Calculated properties

rhombohedral YHf3N4 (yttrium hafnium nitride) (R-3m, no. 166), (01-15)-oriented surface by r2SCAN -> surface energy σ 1.86 J/m^2
orthorhombic Ca-Pd-Cu compound CaPdCu (Imma, no. 74), (112)-oriented surface by r2SCAN -> surface energy σ 1.10 J/m^2
orthorhombic ZnV3O7 (zinc vanadium oxide) (Pnma, no. 62), ion: Zn, by: vacancy, directions: 1 by a search for hops corrected in HSE06 (with a learned potential, which alone relaxed some or all structures) -> activation energy for zinc migration by the vacancy mechanism along the most favourable path, calculated with HSE06 1.88 eV
triclinic Ca4HfZr4Ge7O28 (P1, no. 1), without spin polarization by r2SCAN -> V/N 13.6 Å³ per atom